Q: What does hybrid DFT (HSE06) give for B on Si's site next to C on Si's site in α-quartz SiO2 (P3221) (in its lowest form at each charge) (remark: the supercell may bias an open shell's anisotropy; not checked against measurements)?
A: The lowest principal value of the force dipole tensor at defect charge q = 0 (positive when it dilates the crystal) is -8.4 eV, the intermediate eigenvalue of the elastic dipole tensor in charge state 0 (positive for lattice expansion) is 0.6 eV and the P_1 in the 0 charge state (elastic dipole principal values ordered P_1 ≥ P_2 ≥ P_3, positive for dilatation of the crystal) is 2.5 eV.

Task: estimate the hybrid DFT (HSE06) result for the Cr–B complex (Crᵢ–B(Si)) in elemental silicon-I (most favourable atomic arrangement for each defect charge).
Answer: lowest principal value of the force dipole tensor at defect charge q = 0 (positive when it dilates the crystal) -7.0 eV, intermediate eigenvalue of the elastic dipole tensor in charge state 0 (positive for lattice expansion) -4.3 eV and P_1 in the 0 charge state (elastic dipole principal values ordered P_1 ≥ P_2 ≥ P_3, positive for dilatation of the crystal) -4.3 eV

Q: What does DFT (r2SCAN) give for Cl on the N site in wurtzite aluminium nitride (P6₃mc, No. 186) (most favourable atomic arrangement for each defect charge) (remark: not checked against measurements)?
A: The minimum eigenvalue of the elastic dipole tensor P(q = +1), electron chemical potential at the VBM (positive for a defect that expands the host) is 14.0 eV, the intermediate principal value of the elastic dipole tensor (positive = expansive) for charge state +1, Fermi level at the VBM is 15.9 eV and the P_1 in the +1 charge state for E_F = E_v (elastic dipole principal values ordered P_1 ≥ P_2 ≥ P_3, positive for dilatation of the crystal) is 24.7 eV.

Task: estimate the DFT (r2SCAN) result for La on In's site next to a vacancy of In in bixbyite In2O3 (Ia-3) (in the lowest form on its migration path) (remark: a rival form or path lies close; not checked against measurements).
Answer: minimum eigenvalue of the elastic dipole tensor P(q = -3), electron chemical potential at the VBM (positive for a defect that expands the host) 14.8 eV, intermediate principal value of the elastic dipole tensor (positive = expansive) for charge state -3, Fermi level at the VBM 22.6 eV and P_1 in the -3 charge state for E_F = E_v (elastic dipole principal values ordered P_1 ≥ P_2 ≥ P_3, positive for dilatation of the crystal) 25.0 eV

Q: What does DFT (r2SCAN) give for interstitial La in β-trisilicon tetranitride (minimum-energy geometry along the jump path) (remark: not checked against measurements)?
A: The minimum eigenvalue of the elastic dipole tensor P(q = +3), electron chemical potential at the VBM (positive for a defect that expands the host) is -2.5 eV, the intermediate principal value of the elastic dipole tensor (positive = expansive) for charge state +3, Fermi level at the VBM is 22.8 eV and the P_1 in the +3 charge state for E_F = E_v (elastic dipole principal values ordered P_1 ≥ P_2 ≥ P_3, positive for dilatation of the crystal) is 22.8 eV.

Q: What does DD-r2SCAN give for Be on the Si site in 3C-carborundum (most favourable atomic arrangement for each defect charge) (remark: the spin is unsure; not checked against measurements)?
A: The lowest principal value of the force dipole tensor at defect charge q = 0 (positive when it dilates the crystal) is -1.3 eV, the intermediate eigenvalue of the elastic dipole tensor in charge state 0 (positive for lattice expansion) is -0.2 eV and the P_1 in the 0 charge state (elastic dipole principal values ordered P_1 ≥ P_2 ≥ P_3, positive for dilatation of the crystal) is 2.8 eV.

Q: What does RPBE give for Mo on the Cu site in θ-copper dialuminide (I4/mcm, No. 140) (remark: not checked against measurements)?
A: The minimum principal component of the elastic dipole tensor (positive = expansive) is 4.4 eV, the second-largest principal component of the elastic dipole tensor (positive if the defect expands the lattice) is 5.5 eV and the maximum eigenvalue of the elastic dipole tensor P_ij (positive = expansive) is 5.5 eV.

Task: estimate the DD-r2SCAN result for Mg on the Zn site in indium gallium zinc oxide (P2/m, No. 10) (chemically ordered cations, lowest-energy relaxed structure in each charge state) (remark: not checked against measurements).
Answer: lowest principal value of the force dipole tensor at defect charge q = 0 (positive when it dilates the crystal) -1.3 eV, intermediate eigenvalue of the elastic dipole tensor in charge state 0 (positive for lattice expansion) -0.4 eV and P_1 in the 0 charge state (elastic dipole principal values ordered P_1 ≥ P_2 ≥ P_3, positive for dilatation of the crystal) 0.1 eV

Q: What does DFT (r2SCAN) give for Ru on the Hf site in monoclinic hafnium(IV) oxide (P2₁/c, No. 14) (most favourable atomic arrangement for each defect charge) (remark: the supercell may bias an open shell's anisotropy; not checked against measurements)?
A: The lowest principal value of the force dipole tensor at defect charge q = 0 (positive when it dilates the crystal) is -9.3 eV, the intermediate eigenvalue of the elastic dipole tensor in charge state 0 (positive for lattice expansion) is -1.5 eV and the P_1 in the 0 charge state (elastic dipole principal values ordered P_1 ≥ P_2 ≥ P_3, positive for dilatation of the crystal) is 1.4 eV.

Q: What does DFT (r2SCAN) give for interstitial Pd in alpha-aluminum(III) oxide (R3̄c, No. 167) (minimum-energy geometry along the jump path) (remark: not checked against measurements)?
A: The lowest principal value of the force dipole tensor at defect charge q = 0 (positive when it dilates the crystal) is 24.6 eV, the intermediate eigenvalue of the elastic dipole tensor in charge state 0 (positive for lattice expansion) is 30.3 eV and the P_1 in the 0 charge state (elastic dipole principal values ordered P_1 ≥ P_2 ≥ P_3, positive for dilatation of the crystal) is 35.3 eV.

Task: estimate the DFT (r2SCAN) result for interstitial Zr in hexagonal lanthanum sesquioxide (minimum-energy geometry along the jump path) (remark: not checked against measurements).
Answer: minimum eigenvalue of the elastic dipole tensor P(q = +4), electron chemical potential at the VBM (positive for a defect that expands the host) 11.3 eV, intermediate principal value of the elastic dipole tensor (positive = expansive) for charge state +4, Fermi level at the VBM 13.2 eV and P_1 in the +4 charge state for E_F = E_v (elastic dipole principal values ordered P_1 ≥ P_2 ≥ P_3, positive for dilatation of the crystal) 39.3 eV

Q: What does hybrid DFT (HSE06) give for O on C's site in C (Fd-3m) (in its lowest form at each charge) (remark: the spin is unsure)?
A: The lowest principal value of the force dipole tensor at defect charge q = 0 (positive when it dilates the crystal) is -2.9 eV, the intermediate eigenvalue of the elastic dipole tensor in charge state 0 (positive for lattice expansion) is 18.1 eV and the P_1 in the 0 charge state (elastic dipole principal values ordered P_1 ≥ P_2 ≥ P_3, positive for dilatation of the crystal) is 21.6 eV.

Task: estimate the DD-r2SCAN result for Al on Hf's site next to F on O's site in HfZrO4 (Pc) (an ordered alloy, in its lowest form at each charge) (remark: not checked against measurements).
Answer: lowest principal value of the force dipole tensor at defect charge q = 0 (positive when it dilates the crystal) -7.5 eV, intermediate eigenvalue of the elastic dipole tensor in charge state 0 (positive for lattice expansion) -4.1 eV and P_1 in the 0 charge state (elastic dipole principal values ordered P_1 ≥ P_2 ≥ P_3, positive for dilatation of the crystal) 2.4 eV

Q: What does hybrid DFT (HSE06) give for a vacant O site in B4 zinc monoxide (most favourable atomic arrangement for each defect charge) (remark: not checked against measurements)?
A: The lowest principal value of the force dipole tensor at defect charge q = 0 (positive when it dilates the crystal) is -7.2 eV, the intermediate eigenvalue of the elastic dipole tensor in charge state 0 (positive for lattice expansion) is -7.2 eV and the P_1 in the 0 charge state (elastic dipole principal values ordered P_1 ≥ P_2 ≥ P_3, positive for dilatation of the crystal) is -6.8 eV.

Q: What does DD-r2SCAN give for the H–Al complex (Hᵢ–Al(Ga)) in wurtzite gallium mononitride (most favourable atomic arrangement for each defect charge) (remark: not checked against measurements)?
A: The minimum eigenvalue of the elastic dipole tensor P(q = -1), electron chemical potential at the VBM (positive for a defect that expands the host) is -0.6 eV, the intermediate principal value of the elastic dipole tensor (positive = expansive) for charge state -1, Fermi level at the VBM is 0.6 eV and the P_1 in the -1 charge state for E_F = E_v (elastic dipole principal values ordered P_1 ≥ P_2 ≥ P_3, positive for dilatation of the crystal) is 6.6 eV.

Task: estimate the DFT (r2SCAN) result for Na on the Ga site in beta-gallium sesquioxide (C2/m, No. 12) (most favourable atomic arrangement for each defect charge) (remark: not checked against measurements).
Answer: lowest principal value of the force dipole tensor at defect charge q = 0 (positive when it dilates the crystal) 3.2 eV, intermediate eigenvalue of the elastic dipole tensor in charge state 0 (positive for lattice expansion) 11.7 eV and P_1 in the 0 charge state (elastic dipole principal values ordered P_1 ≥ P_2 ≥ P_3, positive for dilatation of the crystal) 15.3 eV

Task: estimate the hybrid DFT (HSE06) result for Fe on the Zr site in baddeleyite (zirconium(IV) oxide) (most favourable atomic arrangement for each defect charge) (remark: the spin is unsure; the supercell may bias an open shell's anisotropy; not checked against measurements).
Answer: lowest principal value of the force dipole tensor at defect charge q = 0 (positive when it dilates the crystal) -11.2 eV, intermediate eigenvalue of the elastic dipole tensor in charge state 0 (positive for lattice expansion) -3.7 eV and P_1 in the 0 charge state (elastic dipole principal values ordered P_1 ≥ P_2 ≥ P_3, positive for dilatation of the crystal) 0.7 eV

Task: estimate the DFT (r2SCAN) result for vanadium on the Ta site in theta-tantalum(III) nitride (remark: a doubtful electronic state; not checked against measurements).
Answer: minimum principal component of the elastic dipole tensor (positive = expansive) -10.8 eV, second-largest principal component of the elastic dipole tensor (positive if the defect expands the lattice) -7.5 eV and maximum eigenvalue of the elastic dipole tensor P_ij (positive = expansive) -7.5 eV

Q: What does DD-r2SCAN give for Hf on the Mg site in B1 magnesium monoxide (most favourable atomic arrangement for each defect charge) (remark: the supercell may bias an open shell's anisotropy; not checked against measurements)?
A: The minimum eigenvalue of the elastic dipole tensor P(q = +1), electron chemical potential at the VBM (positive for a defect that expands the host) is 7.7 eV, the intermediate principal value of the elastic dipole tensor (positive = expansive) for charge state +1, Fermi level at the VBM is 10.9 eV and the P_1 in the +1 charge state for E_F = E_v (elastic dipole principal values ordered P_1 ≥ P_2 ≥ P_3, positive for dilatation of the crystal) is 10.9 eV.

Q: What does RPBE give for Ta on Al's site next to a vacancy of Al in Al (Fm-3m) (in the lowest form on its migration path) (remark: the same calculation in PBEsol missed its lab check)?
A: The minimum principal component of the elastic dipole tensor (positive = expansive) is -3.7 eV, the second-largest principal component of the elastic dipole tensor (positive if the defect expands the lattice) is -2.4 eV and the maximum eigenvalue of the elastic dipole tensor P_ij (positive = expansive) is -2.4 eV.

Task: estimate the DD-r2SCAN result for Si on Sn's site in rutile SnO2 (P42/mnm) (in its lowest form at each charge) (remark: the supercell may bias an open shell's anisotropy; not checked against measurements).
Answer: minimum eigenvalue of the elastic dipole tensor P(q = +1), electron chemical potential at the VBM (positive for a defect that expands the host) -22.5 eV, intermediate principal value of the elastic dipole tensor (positive = expansive) for charge state +1, Fermi level at the VBM -20.1 eV and P_1 in the +1 charge state for E_F = E_v (elastic dipole principal values ordered P_1 ≥ P_2 ≥ P_3, positive for dilatation of the crystal) -8.7 eV

Task: estimate the HSEsol result for Ge on Hf's site in HfSiO4 (I41/amd) (in its lowest form at each charge) (remark: the supercell may bias an open shell's anisotropy; not checked against measurements).
Answer: minimum eigenvalue of the elastic dipole tensor P(q = +1), electron chemical potential at the VBM (positive for a defect that expands the host) -17.3 eV, intermediate principal value of the elastic dipole tensor (positive = expansive) for charge state +1, Fermi level at the VBM -13.4 eV and P_1 in the +1 charge state for E_F = E_v (elastic dipole principal values ordered P_1 ≥ P_2 ≥ P_3, positive for dilatation of the crystal) 1.4 eV